Calculated properties

[GGA-PBEsol] Au3C6CsK2 [C2/m, No. 12] (remark: doubtful: it relaxed to a cell whose proportions differ from the given one's by over 8%): hole effective mass (harmonic mean over directions) = 0.700 m_0, enthalpy of mixing ΔH_mix from the P4/mmm end members CsAuC2 and KAuC2 = 11.84 meV/atom
[GGA-PBEsol] AlCa2LaN [P4/mmm, No. 123], La_Ca (q = 0) center, 30-atom supercell: N(E) within ~0.4 eV of E_F = 0.706 states/eV per atom
[HSE] In2PdZr [P4/mmm, No. 123], (110) surface, 4.5 Å thick film: computed band-gap energy = 0.00 eV
[r²SCAN] FeSbV [P63/mmc, No. 194] (remark: doubtful): largest local magnetic moment (spin contribution) = 2.146 Bohr magnetons
[WC] Al2OZr3 [P4132, No. 213], N_O center, site fraction 1/4: N(E) within ~0.4 eV of E_F = 0.574 states/eV per atom
[LDA] Hf2RhRu [P4/mmm, No. 123], (110) surface, 6.8 Å thick film: N(E) within ~0.2 eV of E_F = 0.592 states/eV per atom
[PET-OMat-S (machine-learned potential)] Al6Fe5 [Immm, No. 71]: V/N = 12.9 A^3/atom
[vdW-DF-C09] Al3Pt2 [P-3m1, No. 164]: N(E) within ~0.4 eV of E_F = 0.185 states/eV per atom
[HISS] InP (indium(III) phosphide) [P42/mnm, No. 136]: computed band-gap energy = 1.88 eV; vs lab value: InP (phase not stated): band gap = 1.34 eV (direct, optical)
[PBEsol+DMFT] MoZn3 [Pm-3m, No. 221]: max. long-lived d moment (PM state) = 0.099 Bohr magnetons, max. d-shell μ_inst = 1.654 Bohr magnetons
[rVV10] Pb6S4SeTe [Cm, No. 8], P_S center (site 4 of 4), site fraction 1/12: substitution energy = 2.18 eV
[HSE06+D3(BJ)] Sb4SeTe2 [C2/m, No. 12]: computed electronic gap between occupied and empty levels = 0.048 eV
[r²SCAN] As3Sc5Se3 [Pmm2, No. 25]: Voigt–Reuss–Hill shear modulus = 5.78 GPa, E_VRH = 16.32 GPa, ν_H = 0.413, polycrystalline longitudinal elastic wave velocity v_l = 3.348 km/s, speed of sound (shear waves, polycrystal) = 1.291 km/s, Debye temperature derived from elastic moduli = 140.4 K
[r²SCAN] HfIn4Mg3 [C2/m, No. 12], Cd_Mg center (next to 4 Hf and 8 In), site fraction 1/12: substitution energy = 0.24 eV
[LDA] Mo3N4Ti [P63/mmc, No. 194], O_N center (next to 6 Mo), site fraction 1/16 (remark: doubtful: it includes the strain energy of another functional's geometry): substitution energy = -0.70 eV
[revTPSS] CsMgH3 [R-3m], O substituting for H (site 1 of 2), 11.1% O: net μ_spin per cell = 1 Bohr magnetons, largest local magnetic moment (spin contribution) = 0.320 Bohr magnetons